At the PBEsol level, Pb2CdSe3 (space group P-3m1, No. 164) shows an effective mass of electrons of 0.22 m_e.
According to revTPSS, ordered In0.2Ga0.8As (space group I-4, No. 82) has an effective mass of electrons of 0.03 m_e.